Simulation summary

bulk diffusion of H in Al was studied in RPBE (remark: the same calculation in r2SCAN missed its lab check), where its hopping barrier of interstitial H equals 0.18 eV.